DFT results

PET-MAD-S 1.6 (machine-learned potential) predicts that Ag_Mg (site 1 of 2) in CaMg6La (P-6m2) (1 in every 36 substituted) has a substitution energy of -0.2 eV.
r2SCAN+rVV10 gives YTaN2O (Pmc21) a volume of 12 Å³/atom.
r²SCAN gives neutral Va_Sb in CoNi2InSb (P-6m2) (calculated in a cell of 30 atoms) a spin polarisation near the Fermi level of -28.57 %, a net spin moment of the cell of 9.218 μB and a largest spin moment on one atom of 2.032 μB.
r2SCAN+D3(BJ)-ATM gives an atomically thin sheet of MoVS3Se (Pm) (1-layer slab) a density of states within about 0.2 eV of the Fermi level of 0.555 states/eV per atom.
EAM (force field) gives WPt2 (Cmcm) a volume of 16 Å³/atom.
HSE predicts that YBi5Sc2O12 (P1) (remark: doubtful: it includes the strain energy of another functional's geometry) has an energy of mixing from Y3ScO6 and Bi3ScO6 in the R-3 structure of 11.35 meV/atom.
r²SCAN gives Zr13Re2Te12 (Cm) (far configuration) (remark: doubtful) an interaction energy of the pair (negative for attraction) of 0.964 eV.
r²SCAN gives Nb3S4 (P63/m) a volume of 19 Å³/atom.
LDA gives ordered SrPdSi1.5Ge1.5 (C2) (remark: doubtful: it includes the strain energy of another functional's geometry) an energy of mixing from SrPdSi3 and SrPdGe3 in the I4mm structure of 6.936 meV/atom.
r2SCAN+D3(BJ)-ATM gives SrRh2Zn(11-20) (R-3m) (10.9 Å thick) a work function of 3.7 eV.
r2SCAN+rVV10 gives the (110) surface of NiAl5 (P4/mmm) (7.9 Å film) a surface energy of 1.5 J/m2.
r²SCAN gives CaAu4Cd2(100) (I4/mmm) (7.1 Å thick) a surface energy of 1.0 J/m2.
MS-PBEl gives NbTi2Te6 (C2/m) a density of states within about 0.2 eV of the Fermi level of 0.544 states/eV per atom.
GGA-PBEsol predicts that WCo3(100) (I4/mmm) (5.3 Å thick) has a density of states within about 0.2 eV of the Fermi level of 1.358 states/eV per atom, a spin polarisation near the Fermi level of -41.89 % and a largest spin moment on one atom of 1.284 μB.
MS-PBEl gives Te_Cl in ordered LiCl0.5Br0.5 (I-42d) (1 in every 8 substituted) a theoretical widest gap near the Fermi level of 3.885 eV and a theoretical gap between filled and empty levels of 0.000 eV.
vdW-DF3-opt2 predicts that Nb3Te (Pm-3n) has a formation energy of -0.2 eV/atom.
HSE predicts that Si_P (site 4 of 4) in In3Al3P4As2 (P3m1) (1 in every 12 substituted) (remark: doubtful: it includes the strain energy of another functional's geometry) has a substitution energy of 2.3 eV.
r²SCAN gives In_Cd in SrCd2As2 (P-3m1) (1 in every 12 substituted) (remark: doubtful) a substitution energy of 0.7 eV.
HSE12s gives Fe_Cu in RhCu2Al4 (Cmmm) (1 in every 8 substituted) a density of states within about 0.4 eV of the Fermi level of 0.208 states/eV per atom and a spin polarisation near the Fermi level of 0.74 %.
HSE predicts that Al_Si in calcium strontium orthosilicate (P21/m) (1 in every 4 substituted) has a lattice constant a of 5.532 Å, a lattice constant b of 5.676 Å, a lattice constant c of 6.723 Å, a mean distance from the doped site to its 4 nearest neighbours of 1.754 Å and a change in volume per atom of 2.065 %.
HISS predicts that Fe2Sb3(10-11) (R-3c) (7.8 Å thick) (remark: doubtful: it includes the strain energy of another functional's geometry) has a surface energy of 0.2 J/m2.
MACE-MPA-0+D3(BJ) (machine-learned potential) gives neutral In_As (next to 1 Ca, 3 In and 3 Sr) in Sr2CaIn2As4 (P-1) (36-atom simulation cell, with respect to the elemental phases) a formation energy of 1.4 eV.
r2SCAN+rVV10 gives neutral Va_C (site 2 of 2) in Ti6RuAlC4 (P-6m2) (48-atom simulation cell, with respect to the elemental phases) a formation energy of 2.0 eV.
HISS gives the (10-10) surface of Sc3Ir2Co (P-3m1) (3.9 Å film) a theoretical band gap of 0.0 eV.
MACE-MPA-0 (machine-learned potential) predicts that ordered In0.6Ga0.4As(100) (C2) (9.4 Å thick) has a surface energy of 0.7 J/m2.
r²SCAN predicts that neutral Va_Ru (site 1 of 2) in PbSnRu2O6 (R3) (30-atom simulation cell, with respect to the elemental phases) (remark: doubtful: a reported test of magnetic order or of stability may not show what is said of it) has a formation energy of -0.4 eV.
MACE-MPA-0 (machine-learned potential) gives MgLaYAl (F-43m) a bulk modulus of 50 GPa.
HSE gives neutral Sr_i in SrSnS3 (Cmcm) (30-atom simulation cell, with respect to the elemental phases) (remark: doubtful: it includes the strain energy of another functional's geometry) a formation energy of 0.5 eV.
r2SCAN+SOC gives Sr2PtAl (R3m) (remark: doubtful: it includes the strain energy of another functional's geometry) a formation energy of -0.7 eV/atom.
PBEsol+DMFT gives Na_Fe (next to 4 Fe and 4 Si) in D03 triiron silicide (1 in every 24 substituted) a largest lasting moment of a d shell in the paramagnet of 2.380 μB and a largest instantaneous moment of a d shell of 2.631 μB.
r²SCAN gives lithium thioantimonite (R-3) a lattice constant a of 7.114 Å and a lattice constant c of 20.02 Å.
rVV10 predicts that an atomically thin sheet of TaMo2S3Se3 (Cm) (1-layer slab) has a formation energy of -0.7 eV/atom.